{"formula": "rutile GeO2", "sg": "P42/mnm", "case": "Tc on Ge's site, charge 0, spin 3/2, about D2h symmetry, nucleus: Ge with 6 O at 1.86 to 1.91 Å, 3.46 Å from the atom with the most spin, mean of 4 alike", "xc": "HSE", "remark": "the isotropic part lacks core polarization", "⁷³Ge principal hyperfine coupling constant of smallest magnitude [MHz]": -1.52, "⁷³Ge hyperfine principal value A_2 (ordered by magnitude) [MHz]": -1.52, "principal component of A(⁷³Ge) with the largest absolute value [MHz]": -1.92}
{"formula": "monoclinic HfO2", "sg": "P21/c", "case": "Nb on Hf's site next to S on O's site, charge -1, spin 1, on the O site with 3 Hf at a mean 2.08 Å, about C1 symmetry, nucleus: Hf with 7 O at 2.05 to 2.26 Å, 3.31 Å from the atom with the most spin", "xc": "HSE", "spin-up minus spin-down electron count in the atom's Voronoi cell [electrons]": 0.009, "integrated d spin density inside the atomic PAW sphere [electrons]": 0.008}
{"formula": "a-InGaZnO (In:Ga:Zn = 5:1:6)", "case": "Zn atom (bonded to 4 O; 3.75 Å from the defect) at an O vacancy with one H 3.2 Å away (charge -1; as H on metal; the missing O was bonded to 1 In, 1 Ga and 1 Zn; the metals nearest to the vacant site are In at 1.7 Å, In at 2.0 Å, In at 2.3 Å, Zn at 2.3 Å and Zn at 3.7 Å)", "xc": "LAK on r2SCAN geometries", "remark": "such values missed their lab check; a learned potential made the glass; the structure isn't a minimum in HSE06; metals trap two of the electrons, and in HSE06 such forms are almost never as stable as charge +1", "QCC C_Q for Zn-67 [MHz]": -15.0}
{"formula": "the reaction O3* → O2* + O* on Ru(10-15) precovered with 1.2 dmpd per nm²", "case": "1.69 nm² cell, dmpd: 2,4-dimethylpentadienyl", "xc": "rev-vdW-DF2", "remark": "this method missed its lab check on clean surfaces' barriers; an adsorbed state may be short-lived; it may split as it lands; no saddle was found on the path", "E_a along the proposed path (from the adsorbed reactant) [eV]": 0.00, "maximum energy along the proposed path relative to the separately adsorbed products [eV]": 3.34}
{"formula": "Al(C2H5)3 adsorbed on Cl-precovered (7.2 nm⁻²) Al-terminated Al3Ta(110)", "case": "1.4 nm² cell", "xc": "r2SCAN+rVV10//rev-vdW-DF2", "remark": "the same calculation in rev-vdW-DF2 missed its lab check on clean surfaces; the surface itself rearranges; the layer rearranges into a lower form than its reference; may include a further rebuilding of the surface", "adsorption energy E_ads (negative = bound) [eV]": -0.89}
{"formula": "bare monoclinic ZrO2(001)", "case": "etch step CF3I(g) → CF3 (on 1 O and 1 Zr) + I (on 2 Zr), with the surface's O-Zr formed (CF3I breaking its C-I bond), 1.07 nm² cell", "xc": "ωB97M-V//r2SCAN+rVV10", "remark": "not checked against measurements; the surface is metastable, as it has a lower form", "adsorption energy of the reactant in the initial state, negative when bound [eV]": -0.71, "reaction energy with the separated reactants as the zero of energy [eV]": -2.93}
{"formula": "N dangling bond back-bonded to two Si with F added, near the interface of Si3N4 with the polar faces of GaN", "case": "5.4 Å into the amorphous Si3N4 from interface 1, the Ga face, (0001), of GaN against Si3N4", "xc": "r²SCAN", "remark": "one site in one model; the site was built around H, so may be tight; a lower structure may be missing; the passivant doesn't stay bonded at the defect; the defect moves or rebonds away from this site; not checked against measurements", "passivation energy ΔE_pass w.r.t. molecular F2 at E_F − E_VBM = E_g/2 in GaN (< 0 if exothermic) [eV]": -2.44, "energy of passivation by HF with release of 1/2 H2 (exothermic if negative), Fermi level at mid-gap of GaN [eV]": 0.38}
{"formula": "amorphous In-Ga-Zn oxide (In:Ga:Zn = 2:3:1)", "case": "In atom (bonded to 6 O; 3.57 Å from the defect) at an O vacancy (charge +2; the missing O was bonded to 1 In and 2 Ga; nearest metals Ga at 1.9 Å, In at 2.0 Å, Ga at 2.2 Å, In at 2.9 Å and Ga at 3.6 Å)", "xc": "r²SCAN", "remark": "not checked against measurements; a learned potential made the glass; includes a lasting rearrangement of the glass; without the cell's charged background, about 0.2 eV higher per unit of positive charge; with the core hole its sign may differ", "initial-state ΔBE(In 1s) vs. the In mean in the defect-free film [eV]": 0.31, "initial-state In 1s core-level binding energy shift relative to the same atom in the defect-free structure [eV]": 0.05}
{"formula": "Ca,Ta-codoped polar orthorhombic Hf0.5Zr0.5O2 (Pca2₁) with 3.12% Ca and 6.25% Ta on the cation sites", "case": "stress-free, one quasi-random Zr15Hf14Ta2CaO64 cell, single domain, axis 1 the long one and 3 along the polarization as counted from fluorite", "xc": "r2SCAN+rVV10", "remark": "not checked against measurements", "C44 [GPa]": 91, "C55 [GPa]": 92, "C66 [GPa]": 131}
{"formula": "Pt", "sg": "Fm-3m", "case": "Se on Pt's site at the top of the slip by 1/6[11-2] on (111)", "xc": "PBEsol on r2SCAN geometries", "remark": "not checked against measurements; a lower structure may be missing", "segregation energy at the site closest to the fault plane (negative = bound) [eV]": -0.222}
{"formula": "wurtzite GaN", "case": "arsenic at the nitrogen position paired with arsenic at the nitrogen position, net spin 0 μB at charge +2 and 1 μB at charge +1", "xc": "HISS", "generalized coordinate change ΔQ, charge states +2/+1 [amu^½ Å]": 3.91, "largest atomic displacement between the +2 and +1 charge states [Å]": 0.26}
{"formula": "H-covered InN(000-1)", "case": "reaction SiH4(g) + H* → SiH3* + H2(g) (exchange with a surface group; the molecule's H atom bonds to the surface group's H atom, and the rest of the molecule stays on the surface) at a surface N atom, H on three top atoms in four, 1.30 nm² cell", "xc": "r2SCAN+rVV10", "zero-point energy correction to the activation energy from the adsorbed state [eV]": -0.16, "ZPE correction to the transition state energy, referenced to the separated reactants [eV]": -0.13, "change in zero-point energy on adsorption, before reaction [eV]": 0.03, "ZPE(separated products) − ZPE(separated reactants) [eV]": -0.17}
{"formula": "2H-MoS2 (P63/mmc) with Te on 6.25% of the S sites (2.3×10²¹ cm⁻³)", "case": "bulk layered crystal, periodic array of neutral dopants, at the undoped r2SCAN+rVV10 lattice, no spin-orbit coupling", "xc": "TASK on r2SCAN+rVV10 geometries", "remark": "not checked against measurements; the band edge that is followed isn't the host's outermost in this method", "theoretical bandgap of the undoped material [eV]": 1.225}
{"formula": "ScAl7N8", "sg": "Cm", "case": "Ir on Al's site, an ordered alloy, on the 2a site with 4 N neighbours at a mean 1.91 Å", "xc": "r²SCAN", "remark": "this charge state isn't settled", "shortest Ir–N bond length, q = 0 [Å]": 2.03, "iridium displacement from the lattice site in the 0 charge state [Å]": 0.42, "shortest Ir–N bond length, q = -1 [Å]": 2.11, "iridium displacement from the lattice site in the -1 charge state [Å]": 0.41}
{"formula": "indium gallium oxide (amorphous, 1 In per 2 Ga)", "case": "Ga atom (bonded to 4 O; 3.72 Å from the defect) at interstitial H (charge +1; as a hydroxyl; nearest metals Ga at 2.5 Å, Ga at 2.7 Å, Ga at 2.7 Å, In at 2.7 Å and Ga at 3.3 Å)", "xc": "LAK on r2SCAN geometries", "remark": "such values missed their lab check; a learned potential made the glass", "⁷¹Ga QCC (C_Q) [MHz]": -19.2}
{"formula": "gallium zinc oxide (amorphous, 5 Ga per 1 Zn)", "case": "Ga atom (neighbours O at 1.87, 1.89 and 1.94 Å; H at 1.54 Å; nearest metal Ga at 3.04 Å; 1.54 Å from the defect) at an O vacancy with one H 2.0 Å away (charge -1; as H on metal; the missing O was bonded to 3 Ga; the metals nearest to the vacant site are Ga at 1.2 Å, Ga at 1.5 Å, Ga at 2.9 Å, Ga at 3.3 Å and Ga at 3.5 Å)", "xc": "r²SCAN", "remark": "such values missed their lab check; a learned potential made the glass; metals trap two of the electrons; includes a lasting rearrangement of the glass", "⁷¹Ga QCC (C_Q) [MHz]": -31.7, "EFG tensor asymmetry": 0.28}